When a C atom (in a molecule with no bond to the surface; bonded to H and 2 C; one of 5 alike) of intact adsorbed aniline on (101) surface of α-cristobalite SiO$_2$ with a single-silanol density of 4.9 nm⁻² (coverage 0.61 per nm²) is calculated with HSE06 ΔSCF on r2SCAN+rVV10 geometries (remark: its lab check passed, but had no case like this), the carbon 1s ionisation energy referred to the adsorbate-free surface's vacuum level after calibration against a single measured line is 290.29 eV.